Simulation summary

Formula	Space group	Functional	Calculated energy gap [eV]
Mg2 Pd4 Sn3	C2/m, monoclinic	HSE06	0.00